DFT results

At the transition-state theory on RPBE with r2SCAN+rVV10's prefactor level, Cu/Cu(111), single adatom at an A-type step with alternating Cu and Si edge atoms (remark: the same calculation in r2SCAN+rVV10 missed its lab check on barriers; the added element's arrangement is assumed) shows a terrace site-to-site jump frequency per path at 25 °C of 8.1e+10 s⁻¹.
At the transition-state theory on PBEsol level, a single Ir adatom at an A step (with a square microfacet) of Rh(111) (remark: the same calculation in r2SCAN+rVV10 missed its lab check on barriers; the adatom is metastable, as it's lower once it enters or rearranges the surface) shows a terrace site-to-site jump frequency per path at 25 °C of 9.9e+07 s⁻¹, a terrace site-to-site jump frequency per path at 100 °C of 7.5e+08 s⁻¹, a terrace site-to-site jump frequency per path at 250 °C of 7.4e+09 s⁻¹ and a terrace site-to-site jump frequency per path at 400 °C of 2.7e+10 s⁻¹.
At the transition-state theory on RPBE with r2SCAN+rVV10's prefactor level, Ir/Ir(111), single adatom at an A-type step with alternating Ir and Cu edge atoms (remark: the same calculation in r2SCAN+rVV10 missed its lab check on barriers; the added element's arrangement is assumed) shows a terrace site-to-site jump frequency per path at 25 °C of 1300 s⁻¹, a terrace site-to-site jump frequency per path at 100 °C of 97000 s⁻¹, a terrace site-to-site jump frequency per path at 250 °C of 1.4e+07 s⁻¹ and a terrace site-to-site jump frequency per path at 400 °C of 2.1e+08 s⁻¹.
At the transition-state theory on RPBE with PBEsol's prefactor level, a single Ru adatom at a B step (with a triangular microfacet) of Ru(0001), with Mn in every third edge site (remark: the same calculation in r2SCAN+rVV10 missed its lab check on barriers; functionals disagree on its spin; the added element's arrangement is assumed) shows a terrace site-to-site jump frequency per path at 25 °C of 6.8 s⁻¹, a terrace site-to-site jump frequency per path at 100 °C of 1500 s⁻¹, a terrace site-to-site jump frequency per path at 250 °C of 760000 s⁻¹ and a terrace site-to-site jump frequency per path at 400 °C of 2.3e+07 s⁻¹.
At the transition-state theory on PBEsol with r2SCAN+rVV10's prefactor level, a lone molybdenum adatom at a close-packed step on Mo(110) whose edge has silver in every second site (remark: the same calculation in r2SCAN+rVV10 missed its lab check on barriers; the adatom is metastable, as it's lower once it enters or rearranges the surface; the added element's arrangement is assumed) shows a terrace site-to-site jump frequency per path at 25 °C of 4.4 s⁻¹, a terrace site-to-site jump frequency per path at 100 °C of 970 s⁻¹, a terrace site-to-site jump frequency per path at 250 °C of 450000 s⁻¹ and a terrace site-to-site jump frequency per path at 400 °C of 1.4e+07 s⁻¹.